Calculated properties

gas-phase reaction Te(NMe2)2 → Te(NMe2) + NMe2
functional: ωB97M-V//PBE0-D3(BJ)
remark: not checked against measurements
bond dissociation enthalpy, ΔH_298: 173.5 kJ/mol
reaction Gibbs free energy at 298 K and 1 bar: 115 kJ/mol
reaction Gibbs free energy at 500 K and 1 bar: 75 kJ/mol
reaction Gibbs free energy at 700 K and 1 bar: 36 kJ/mol

heavily carbon-doped InP (F-43m, 1.2×10²¹ dopant atoms/cm³ on 6.25% of the indium sites), periodic array of neutral dopants, at the undoped r2SCAN+rVV10 lattice, site symmetry 3m, no spin-orbit coupling
functional: LAK on r²SCAN geometries
remark: not checked against measurements; another form is close in energy, and other methods may prefer it; the valence band edge is ill-defined
doping-induced energy shift of the lowest VBM sublevel, minority spin: -0.039 eV
minority-spin spectral weight of the lowest VBM sublevel: 55 %
ΔE on doping, 2nd-lowest split VBM level (minority spin): 0.231 eV
minority-spin spectral weight of the second-lowest VBM sublevel: 17 %

C (Fd-3m), Ge on C's site, neutral, 1e20 defects/cm³
functional: PBEsol (partly with r²SCAN force constants) + T-matrix and Boltzmann transport
remark: the same calculation in r2SCAN missed its lab check
mean inverse phonon lifetime at 4 THz from defect-induced force-constant changes alone: 0.077 ns⁻¹
mean inverse phonon lifetime at 6 THz from defect-induced force-constant changes alone: 0.41 ns⁻¹
mean inverse phonon lifetime at 8 THz from defect-induced force-constant changes alone: 1.5 ns⁻¹
mean inverse phonon lifetime at 12 THz from defect-induced force-constant changes alone: 11 ns⁻¹
mean inverse phonon lifetime at 16 THz from defect-induced force-constant changes alone: 85 ns⁻¹
mean inverse phonon lifetime at 24 THz from defect-induced force-constant changes alone: 62 ns⁻¹

CH3NH/Co(0001)
functional: rev-vdW-DF2
d_min(N–Co), adsorbate N to surface Co: 1.97 angstrom
longest C–H bond in the adsorbed species: 1.11 angstrom
C–N bond length in the adsorbate: 1.48 angstrom
N–H bond length in the adsorbate: 1.03 angstrom

pristine (0001) facet of α-phase Al2O3, O atom (bonded to H and C; donating an H bond to O) of intact adsorbed CF3COOH, coverage 0.73 × 10¹⁴ cm⁻²
functional: HSE06 ΔSCF on r²SCAN+rVV10 geometries
remark: not checked against measurements; at best metastable, as a reacted form is lower; a bond of the surface opens
O 1s binding energy shift relative to O bonded to H and C in gas-phase CF3COOH: -4.08 eV

AlCl3* → AlCl2* + Cl* on W(110)
functional: r²SCAN+rVV10//rev-vdW-DF2
remark: the same calculation in rev-vdW-DF2 missed its lab check; it probably has a faster way to split
transition-state energy relative to the adsorbed reactant: 0.05 eV
apparent activation energy relative to the gas-phase reactant: -2.68 eV

clean β-Si3N4(0001) surface, etch step COF2(g) → COF (on 1 N and 1 Si) + F (on 1 Si) (COF2 breaking its C-F bond), 1.50 nm² surface cell
functional: RPBE//r²SCAN+rVV10
remark: not checked against measurements; the surface is metastable, as it has a lower form
reaction energy from separated reactants to product: -4.86 eV

adsorbate-free AlN(10-10), reaction N2H4(g) → N2H3* + H* (dissociative adsorption; N2H3 goes to the Al atom and H to the N atom) at two bonded surface atoms (bare Al and bare N), 1.23 nm² surface cell
functional: transition-state theory on r²SCAN+rVV10
remark: this method missed its lab check on barriers
log10 of the surface reaction rate constant in s⁻¹, starting from the adsorbed state, at 1100 °C: 11.7
log10 of the surface reaction rate constant in s⁻¹, starting from the adsorbed state, at 1350 °C: 11.9
log10 of the surface reaction rate constant in s⁻¹, starting from the adsorbed state, at 1600 °C: 12.1

organosilicate glass (SiCOH) with one methyl group to three Si (modelled as Si30C10O55H30), reaction Si-CH3 + HCl → Si-Cl + CH4 of one molecule with one Si-CH3 bond, at one 1.84 Å bond picked for a low transition state, with the attacked Si bonded to 3 O and 1 C, and the leaving C to 3 H and 1 Si at angles of 111°, 111° and 111° to the bond, at the transition state
functional: r²SCAN+rVV10
remark: the glass is a bond-switching model
QTAIM charge of the attacked Si center: 3.18 e
atoms-in-molecules (AIM) net charge of the leaving carbon: -0.43 e
Bader charge of the molecule-derived Cl: -0.71 e
Bader charge on the transferred H atom: 0.08 e

rutile GeO2 (P42/mnm, tetragonal), Cl substituting for O
functional: DD-RSH-CAM
remark: a further charge may be stable; this method missed its lab check
most positive stable charge: 1 e
lowest charge state that is stable: 0.00 e

TeO2Br⁺ (rearranged) + Br + 2e⁻ channel in the electron ionization of gas-phase TeO2Br2
functional: CCSD(T)//ωB97X-D3(BJ)
remark: not checked against measurements
thermochemical threshold Eth(0 K): 11.25 eV

amorphous oxide with a metal composition of In:Ga:Zn = 1:2:1, In atom (bonded to 5 O; 3.47 Å from the defect) at interstitial H (charge -1; as a hydroxyl; nearest metals In at 2.6 Å, Ga at 2.6 Å, In at 2.6 Å, Ga at 2.9 Å and Ga at 3.3 Å)
functional: DFT-r2SCAN
remark: such values missed their lab check, which had only other elements; a learned potential made the glass; metals trap two of the electrons, and in HSE06 such forms are almost never as stable as charge +1; includes a lasting rearrangement of the glass; the sign means little, as η is near 1
¹¹⁵In NMR quadrupolar coupling parameter C_Q: -209 MHz
quadrupolar asymmetry parameter ηQ: 0.90

−3.0% biaxially strained clean GaN(10-10), reaction NH3(g) → NH2* + H* (dissociative adsorption; NH2 goes to the Ga atom and H to the N atom) at two bonded surface atoms (bare Ga and bare N), 1.24 nm² surface cell
functional: r²SCAN+rVV10
remark: not checked against measurements
precursor-state adsorption energy before reaction (negative = bound): -1.76 eV
reaction energy relative to the separated reactants: -2.53 eV

bare W(110) against amorphous Si3N4 having 4.3 NH2 and 4.3 NH sites per nm², initial uptake of MoOF4 after the inhibitor acetic acid (100 Pa; a layer with a one-molecule gap in each cell wherever it stays), gas-phase precursor at a pressure of 10 Pa
functional: transition-state theory on optB88-vdW//r²SCAN+rVV10 (no better than guessing on published processes)
remark: r2SCAN+rVV10 missed its lab check on sticking probabilities; first steps on ideal surfaces, not a film's selectivity; one patch of a glass that a learned potential made; the limits are for a further step that takes 1 s or no time; the slab has a lower form; this approach missed its lab check on selectivity; uptake on Si3N4 may be too low; uptake on W(110) is rough
lower limit of log10 of the uptake-rate ratio W(110)/Si3N4 at 250 °C: -0.4
lower limit of log10 of the uptake-rate ratio W(110)/Si3N4 at 400 °C: -3.4
upper bound for the uptake rate on W(110) relative to that on Si3N4, as log10, at 250 °C: 3.1
upper bound for the uptake rate on W(110) relative to that on Si3N4, as log10, at 400 °C: 3.3

gas-phase dissociative electron attachment e⁻ + InMe2(StBu) → InMe2 + StBu⁻
functional: B2GP-PLYP-D3(BJ)//ωB97X-D3(BJ)
remark: not checked against measurements
thermochemical threshold Eth(0 K): 1.25 eV

O-site F dopant in amorphous InGaZnO (In/Ga/Zn = 2/3/1), on O site, pre-defect bond distances to Ga/In/In = 1.87/2.12/2.14 Å
functional: DFT-r2SCAN
remark: a learned potential made the glass; not checked against measurements; one site in one model
O vacancy filling energy relative to ½F2 (q = 0 empty, q = +1 filled, EF at the CBM, negative if exothermic): -4.43 eV
O vacancy filling energy relative to ½F2 (q = +2 empty, q = +1 filled, EF at the CBM, negative if exothermic): -4.35 eV

gaseous SiCl2Br2, name: dibromodichlorosilane
functional: binary-encounter-Bethe (BEB) theory on Hartree-Fock orbitals with an ωB97M-V threshold
remark: not checked against measurements
total electron ionization cross section at 100 eV: 14.9 Å²
total electron ionization cross section at 200 eV: 11.4 Å²
total electron ionization cross section at 500 eV: 6.43 Å²
total electron ionization cross section at 1000 eV: 3.84 Å²

one Sr atom on free-standing pristine monolayer 1H-WS2
functional: r²SCAN+rVV10
remark: this method missed its lab check
binding energy at the most stable site, relative to the free atom (positive = bound): 1.25 eV
penetration transition-state energy vs. free atom: 6.99 eV
energy of the Sr atom at its global minimum site, bulk Sr as reference: 0.72 eV
transition-state energy for passing through the sheet, relative to bulk Sr: 8.97 eV

a Si dangling bond (backed by two O and one Si) with P in place of the Si near the interface of SiO2 on Si0.75Ge0.25(110) strained to Si, 1.4 Å into the amorphous SiO2 from interface 1
functional: HISS
remark: one site in one model; not checked against measurements
passivation reaction energy (negative if exothermic) exchanging atoms with black P and Si (Fermi level at mid-gap of Si0.75Ge0.25): 0.57 eV

sphalerite-structure AlN:(Ca,Zr) with 16.7 at.% Ca and 16.7 at.% Zr relative to all cations, zero pressure, one Al32Ca8Zr8N48 SQS
functional: HSE06 on r²SCAN+rVV10 geometries
remark: not checked against measurements
valence band top measured from that of the wurtzite phase, using anion alignment: -0.28 eV
E_CBM − E_CBM(wurtzite), aligned at the anions: -0.14 eV

gas-phase ion-pair formation e⁻ + GaMe(OSiH3) → Ga(OSiH3)⁺ + CH3⁻ + e⁻
functional: PBE0-D3(BJ)//ωB97X-D3(BJ)
remark: not checked against measurements
thermochemical threshold Eth(0 K): 10.43 eV

a-HfO2 with a surface OH coverage of 6.7 per nm², reaction O-[C4H12NSi]* + HfCp2Cl2 → O-Hf(C5H5)2Cl* + [C4H12NSi]Cl (HfCp2Cl2 = dichlorobis(cyclopentadienyl)hafnium) at a full inhibitor layer of bis(dimethylamino)dimethylsilane (bound by SiMe2(NMe2)2 + H* → SiC4H12N* + C2H7N; 1.7 per nm²), less one molecule per cell,, 1.19 nm² supercell
functional: ωB97M-V//r²SCAN+rVV10
remark: not checked against measurements; an unconfirmed saddle; one patch of a glass that a learned potential made
ETS − E(separated reactants): 0.94 eV
activation barrier from the adsorbed state: 2.40 eV

InGaZnO4 (P2/m), Al on Zn's site next to N on O's site, Ga and Zn ordered in rows, charge 0, on the O site with 2 Ga at 1.89 to 1.90 Å and 2 Zn at 1.99 to 2.34 Å, atom: N with 2 Ga at 1.89 Å, 1 Zn at 1.95 Å and 1 Al at 1.99 Å, part of the defect
functional: DFT-r2SCAN
QTAIM atomic charge of N in the ground state: -1.69 e

gaseous SeO2Cl2, name: dichlorodioxoselenium
functional: CCSD(T)//ωB97X-D3(BJ)
remark: not checked against measurements
vertical ionization energy: 12.13 eV
adiabatic ionization energy (AIE): 11.57 eV
vertical electron affinity (VEA): 1.85 eV
vertical detachment energy of the anion: 4.57 eV